DFT results

Li2IrGa (F-43m); r2SCAN; unit-cell edge length a: 5.939 Å
Co (P63/mmc), in compression along [0001], other stresses relaxed; PBEsol; interatomic distance of the Co-Co neighbours stretched most by the load at 10% strain in compression: 2.539 Å; interatomic distance of the Co-Co neighbours stretched most by the load at 12% strain in compression: 2.560 Å; interatomic distance of the Co-Co neighbours stretched most by the load at 14% strain in compression: 2.591 Å; interatomic distance of the Co-Co neighbours stretched most by the load at 16% strain in compression: 2.632 Å; interatomic distance of the Co-Co neighbours stretched most by the load at 17% strain in compression: 2.657 Å; interatomic distance of the Co-Co neighbours stretched most by the load at 18% strain in compression: 2.690 Å